Calculated properties

formula  space group  functional  ΔEf [eV per atom]
monoclinic C7H7NO  #14  r2SCAN+rVV10  -0.14
tetragonal FeCo2NiN  #123  DFT (r2SCAN)  -0.01
orthorhombic CH6CaCl3N3  #62  r2SCAN+rVV10  -0.97
orthorhombic MnSnOCl2  #63  r2SCAN+U+rVV10  -1.47
Mg4ZnO4(OH)2  P-3m1  r2SCAN+rVV10  -2.36
cubic TlPdF3  #221  DFT (r2SCAN)  -1.68
monoclinic Y3Ag8  #12  DFT (r2SCAN)  -0.21
Sc8As3PSe3  R-3m  DFT (r2SCAN)  -1.61
C12H10Br2Se2  P21  r2SCAN+rVV10  0.01
monoclinic CuNiSe2  #7  DFT (r2SCAN)  -0.21
D019 Fe3Sn  P63/mmc  DFT (r2SCAN)  0.06
cubic TiVIrAl  #216  DFT (r2SCAN)  -0.88